Calculated properties

We ran DFT (PBE) on Ga2AlN3 (gallium aluminum nitride) (space group Cm) (ε_biax = -1.5% in the (100) plane) and found that its first-shell N bond distance (max.) is 1.978 Å and its strain perpendicular to the (100) plane is 1.095 %.

We ran rVV10 on W2SeTe3 (space group P-6m2) (P3m1 atomic arrangement with 0% mixed pairs) (remark: doubtful: the gap is so narrow that the bands may be inverted) and found that its CBM effective mass is 0.48 m₀.

When Ca3CrGaO6 (space group R-3c) is calculated with DFT (r2SCAN), the highest spin magnetic moment among all atomic sites is 2.870 μB.

When PbHgSSe (space group Pmm2) (at 6 GPa) is calculated with PBE+D3, the volume per atom is 23.1 Å3/atom.